Computed values

r2SCAN+D3(BJ) run on Pt1 Se1 Te1 (space group No. 156), P dopant on a Se site (PSe), 16.7% P finished: near-Fermi-level density of states (DOS, window half-width ≈ 0.4 eV) = 0.244 states/eV per atom
LDA run on MgCdTeS (space group Cm) (remark: doubtful: it includes the strain energy of another functional's geometry) finished: mixing energy relative to MgCdS2 and MgCdTe2 in the P3m1 structure = 28.36 meV per atom